Simulation summary

In0.1429Ga0.1429Zn0.1429O0.5714 glass, V_{O}, site-averaged, E_F at the VBM, chemical potential referenced to molecular O2 by DFT (r2SCAN) (remark: the same calculation in HSE06 failed its lab check; a learned potential made the glass; only 2 of 12 sites gave a value) => defect formation energy E_f in the -2 charge state 8.85 eV
Ti0.3333O0.6667 glass, Rh_{Ti}, site average, E_F − E_V = 0, elemental references: fcc Rh, omega-phase Ti by DFT (r2SCAN) (remark: the same calculation in HSE06 failed its lab check; a learned potential made the glass) => defect formation energy E_f in the +1 charge state 7.42 eV, defect formation energy E_f in the 0 charge state 8.39 eV, defect formation energy E_f in the -1 charge state 9.81 eV, defect formation energy E_f in the -2 charge state 12.25 eV, defect formation energy E_f in the -3 charge state 14.87 eV
amorphous Ta2O5, P on Ta's site, mean over sites, Fermi level at the valence band's top, against black P and bcc Ta by DFT (r2SCAN) (remark: the same calculation in HSE06 failed its lab check; a learned potential made the glass) => defect formation energy E_f in the +1 charge state 2.43 eV, defect formation energy E_f in the 0 charge state 2.77 eV, defect formation energy E_f in the -1 charge state 6.65 eV, defect formation energy E_f in the -2 charge state 9.58 eV
amorphous HfAl2O5, H on O's site, mean over sites, Fermi level at the valence band's top, against H2 molecules and O2 molecules by DFT (r2SCAN) (remark: the same calculation in HSE06 failed its lab check; a learned potential made the glass) => defect formation energy E_f in the +1 charge state 2.24 eV, defect formation energy E_f in the 0 charge state 6.27 eV, defect formation energy E_f in the -1 charge state 10.27 eV
Si0.3333O0.6667 glass, Cl_{O}, averaged over sites, E_F = E_VBM, relative to Cl2 and O2 molecules by hybrid DFT (HSE06) (remark: this method failed its lab check; a learned potential made the glass; HSE06 spreads holes too much in silica) => defect formation energy E_f in the +1 charge state 0.47 eV, defect formation energy E_f in the -1 charge state 10.22 eV
Si0.4N0.4O0.2 glass, Re_{Si}, averaged over sites, E_F = E_VBM, μ_Re from hcp Re and μ_Si from elemental Si by DFT (r2SCAN) (remark: the same calculation in HSE06 failed its lab check in oxides; a learned potential made the glass) => defect formation energy E_f in the +2 charge state 4.81 eV, defect formation energy E_f in the +1 charge state 4.53 eV, defect formation energy E_f in the 0 charge state 5.31 eV, defect formation energy E_f in the -1 charge state 7.34 eV